First-principles data

Calculations on GeN4SiZn2 [I-4] with r2SCAN yield a 11 component of the elastic stiffness tensor in Voigt notation of 300 GPa, a 12 component of the elastic stiffness tensor in Voigt notation of 144 GPa, a 13 component of the elastic stiffness tensor in Voigt notation of 161 GPa, a 33 component of the elastic stiffness tensor in Voigt notation of 287 GPa, a 44 component of the elastic stiffness tensor in Voigt notation of 165 GPa and a 66 component of the elastic stiffness tensor in Voigt notation of 152 GPa.
With r2SCAN, we obtain for Cu6SnSi [Pmm2] a bare plasma frequency ωpl of 6.70 eV, a root mean square (RMS) electron velocity on the Fermi surface of 9.70 ×10⁵ m/s, a product of electrical resistivity ρ and carrier mean free path λ of 10.9 ×10⁻¹⁶ Ω m², a minimum plasma frequency of 6.20 eV, a maximum Drude plasma frequency of 7.56 eV and a product of bulk resistivity and mean free path (ρ0λ) along the optimal axis of 8.97 ×10⁻¹⁶ Ω m².
With r2SCAN, we obtain for Ag3CaGa2 [P6/mmm] a C_abs/V of a small sphere in water (400–700 nm) of 22 μm²/μm³ and a C_abs/V of a small sphere in water (700–1350 nm) of 3.9 μm²/μm³.
With r2SCAN, we obtain for B6Cr2Th [Immm] an E_form of -0.6 eV atom⁻¹.
With r2SCAN, we obtain for C4CoO4Rb [C2/c] an electron effective mass mn* (density of states) of 11 m_0, a Nc at room temperature of 9.1e+20 cm^-3, a splitting between the lowest and second-lowest conduction bands of 0.00 eV, a hole eff. mass of 37 m_0, a hole DOS mass mdh of 19 m_0 and an effective DOS Nv (T = 300 K) of 2.1e+21 cm^-3.
Calculations on Bi14O16(SO2)(SO4)4 [C2] with r2SCAN yield an oxygen 2p occupation number per atom of 4.9 and a band center ε_2p − E_VBM of occupied O states of -4.77 eV.
Calculations on MoRh4Zr5 [P4/mmm] with r2SCAN yield a worst-axis ρ0λ of 28.4 ×10⁻¹⁶ Ω m².
Calculations on In2K2O6Pb [C2/m] with HSE06 yield a theoretical minimum vertical gap between the valence and conduction bands of 3.19 eV, a theoretical band gap in the presence of spin-orbit coupling of 3.13 eV and a theoretical SOC-corrected minimum direct gap of 3.18 eV.
With r2SCAN, we obtain for Mg2Rh4SnZr [P4/mmm] a N_4d(EF) of Zr in states/(eV·Zr atom) of 0.26, a N_4d(EF) of Rh in states/(eV·Rh atom) of 0.28, a N_5s(EF) of Sn in states/(eV·Sn atom) of 0.023 and a N_5p(EF) of Sn in states/(eV·Sn atom) of 0.28.
With r2SCAN, we obtain for MgRh2Y3 [Ibam] a R at λ = 450 nm of 45 %, a R at λ = 550 nm of 51 %, a R at λ = 633 nm of 57 % and a R at λ = 650 nm of 57 %.
With r2SCAN, we obtain for La3NbO4S3 [Pna21] a r2SCAN-calculated gap in the absence of spin-orbit effects of 2.82 eV.
With r2SCAN, we obtain for NbPd2Pt5 [I4/mmm] a density of states at the Fermi level of 0.98 per eV per atom.
With r2SCAN, we obtain for GePt9Sc2 [P4/mmm] a C_abs/V of a small sphere in water (400–700 nm) of 8.4 μm²/μm³ and a C_abs/V of a small sphere in water (700–1350 nm) of 3.5 μm²/μm³.
Calculations on BrCl2NY2 [C2/m] with r²SCAN+rVV10 yield an E_form of -2.4 eV atom⁻¹.
Calculations on Cu5Pt2Rh [I4/mmm] with r2SCAN yield a real dielectric function ε1(633 nm) of -12 and an absorptive part ε2 of the complex permittivity for 633 nm light of 17.
With r2SCAN, we obtain for MnNb3Rh4 [Pmma] an average Bader volume per Nb atom of 13.4 Å³, an average Bader volume per Mn atom of 11.3 Å³ and an average Bader volume per Rh atom of 17.6 Å³.
Calculations on Ag2CaGa2Mg [P-3m1] with r2SCAN yield a real dielectric function ε1(633 nm) of -8.5 and an absorptive part ε2 of the complex permittivity for 633 nm light of 12.
With r2SCAN, we obtain for MnCo2ZnN [P4/mmm] a mean interband ε″ (800–2500 nm) of 23.
With r2SCAN, we obtain for C4FeSc3 [Immm] a magnetic moment of 0.1 μ_B/atom.
With r2SCAN, we obtain for C36 HfZn2 [P63/mmc] a 11 component of the elastic stiffness tensor in Voigt notation of 225 GPa, a 12 component of the elastic stiffness tensor in Voigt notation of 73.4 GPa, a 13 component of the elastic stiffness tensor in Voigt notation of 69.6 GPa, a 33 component of the elastic stiffness tensor in Voigt notation of 228 GPa and a 44 component of the elastic stiffness tensor in Voigt notation of 74.0 GPa.
Calculations on AlCl6MgNa [P-31c] with r2SCAN yield an absolute value of eQV_zz/h at the magnesium nucleus of 1.28 MHz, a highest Mg NQR frequency of 0.383 MHz, a principal EFG component Vzz at the Al site of -0.02 ×10²¹ V/m², an EFG asymmetry parameter η at the Al site of 0.00, an absolute value of eQV_zz/h at the aluminum nucleus of 0.070 MHz and a highest Al NQR frequency of 0.021 MHz.
With r2SCAN, we obtain for BaGaMgPt2 [I-4m2] a bulk modulus K of 81 GPa.
Calculations on Cu2Si4TaTi [P4mm] with r2SCAN yield a C_abs/V of a small sphere in water (400–700 nm) of 10 μm²/μm³ and a C_abs/V of a small sphere in water (700–1350 nm) of 3.3 μm²/μm³.
With r²SCAN+rVV10, we obtain for BrPuS [Pmmn] an average Pu Bader charge of 1.88 e, an average S Bader charge of -1.22 e and an average Br Bader charge of -0.66 e.
With r2SCAN, we obtain for LaO6SbSr2 [R-3] a theoretical SOC-corrected minimum direct gap of 4.91 eV.
Calculations on SrEuAuBi [F-43m] with HSE06 yield a theoretical minimum vertical gap between the valence and conduction bands of 0.62 eV.
With r2SCAN, we obtain for Ni4Sr3Zn4 [I-43m] a nearest-neighbour Ni–Zn distance of 2.42 angstrom and a nearest-neighbour Sr–Zn distance of 3.10 angstrom.
Calculations on OPuS2Sb [P21/m] with r²SCAN+rVV10 yield a theoretical band gap in the presence of spin-orbit coupling of 0.00 eV.
Calculations on Pb2(Se2)(SeH)2 [P1] with r²SCAN+rVV10 shifted to the HSE06 gap yield a static refractive index n(0) of 3.02, a high-frequency relative permittivity of 9.12, a n at 589 nm of 3.67, a static electronic birefringence of 0.432, a birefringence value (Δn) at λ = 589 nm of 0.889 and an energy at which direct absorption first reaches 1 per micrometre of 1.47 eV.
Calculations on Bi2CdEu [I4/mmm] with r²SCAN+rVV10 yield a europium 5d occupation number per atom of 1.8, a europium 4f occupation number per atom of 6.9, an occupied Eu 4f band center relative to the Fermi level of -0.35 eV, a cadmium 4d occupation number per atom of 10, an occupied Cd 4d band center relative to the Fermi level of -9.52 eV and a bismuth 6s occupation number per atom of 1.7.
With HSE06, we obtain for ClN3Pb [P21/m] a theoretical minimum vertical gap between the valence and conduction bands of 3.84 eV, a theoretical band gap in the presence of spin-orbit coupling of 3.16 eV and a theoretical SOC-corrected minimum direct gap of 3.48 eV.
Calculations on Au3InLa4 [Pmm2] with r2SCAN yield a theoretical band gap Eg of 0.0 eV.